[PET-OMat-S (machine-learned potential)] CuAl2PSe2 in I-4m2: formation energy = -0.62 eV per atom
[MACE-MPA-0 (machine-learned potential)] Mg4PdAu3Al2 in C2: formation energy = -0.52 eV per atom
[PBEsol+D3] Cd5STe4 in Imm2 (remark: doubtful: it includes the strain energy of another functional's geometry): formation energy = -0.34 eV per atom
[r2SCAN] Sc2ZrGaO in P4/mmm: formation energy = -1.54 eV per atom
[r2SCAN] Ca2O2BrCl2 in C2/m: formation energy = -2.05 eV per atom
[PET-MAD-S 1.6 (machine-learned potential)] Mg3ZnAg2 in P4/mmm: formation energy = -0.18 eV per atom
[PBEsol] TaRuAgCu in Pmmm: formation energy = 0.11 eV per atom
[LDA] CsMg4P3 in P4/mmm: formation energy = -0.70 eV per atom
[r2SCAN] Y2TeS in R3m: formation energy = -1.96 eV per atom
[MS1] ScFeGa5 in P4/mmm: formation energy = -0.39 eV per atom
[PBEsol] ScIn3O6 in P-6m2: formation energy = -2.09 eV per atom
[optB86b-vdW] ZnAsS3 in C2/m (remark: doubtful: it includes the strain energy of another functional's geometry): formation energy = -0.32 eV per atom
[PBEsol] TaPd5 in Cmmm: formation energy = -0.42 eV per atom
[r2SCAN] RhCu2In in I-4m2: formation energy = -0.15 eV per atom
[HSE06+D3(BJ)] CdBiSbF8 in Cm: formation energy = -2.35 eV per atom
[PET-MAD-S 1.6 (machine-learned potential)] Cu3Sn in I4/mmm: formation energy = 0.07 eV per atom; vs lab value: Cu3Sn (ε): formation enthalpy = -31 kJ/mol (298 K)